First-principles data

Q: What does r2SCAN meta-GGA give for tetragonal AlTaRh2 in #139?
A: The bare plasma frequency ω_pl is 3.54 eV, the √⟨v_F²⟩ is 4.75 ×10⁵ m/s, the electrical resistivity times electron MFP is 21.8 ×10⁻¹⁶ Ω m², the minimum unscreened plasma frequency is 2.83 eV, the largest principal value of ω_p is 4.64 eV and the resistivity × MFP along the best axis is 14.5 ×10⁻¹⁶ Ω m².